Crystal, Symmetry, System, Method, Result
rhombohedral cobalt telluride CoTe, R3m, -, r²SCAN, calculated Eg 0.0 eV
cubic strontium yttrium palladium boride SrYPd6B, F-43m, (111) facet, r²SCAN, surface energy per unit area 1.2 J/m2
MgTe, F-43m, -, HSE06+D3, magnetic moment per atom 0.0 μB per atom
monoclinic Y7Ni8TiOF39, P2, -, r2SCAN+U, magnetic moment per atom 0.0 μB per atom
triclinic yttrium zirconium telluride Y6ZrTe8, P-1, -, r²SCAN, D_calc 6.02 g/cm3; decomposition energy (negative if stable) 74 meV atom⁻¹; E_coh per atom 4.74 eV/atom; D(EF) 0.35 per eV per atom
rhombohedral Ta3HgC2S2, R-3m, -, r²SCAN, calculated Eg 0.0 eV
orthorhombic lithium aluminum telluride LiAlTe2, Pna21, -, r2SCAN+rVV10, shear modulus 14 GPa; elastic modulus 37 GPa
rhombohedral dysprosium lutetium copper oxide DyLuCu2O4, R-3m, -, optB86b-vdW, formation energy per atom -2.5 eV/atom